LiCu5P2S8 (space group #6) by r²SCAN => ε∞ (r2SCAN) 7.71
Li4(C6H4BO3)(C6H4O3N)3·4H2O (space group #1) by r2SCAN+D4 => density 1.61 g/cm³
MgFe2Rh4Hg2H (space group #139) by r²SCAN => total magnetic moment per atom 0.00 Bohr magnetons per atom
Mg2SnTe4 (space group #82), compare: mixture by PBEsol => V_PBEsol 33.81 Å³/atom, PBEsol formation enthalpy ΔHf at 0 K -0.477 eV atom⁻¹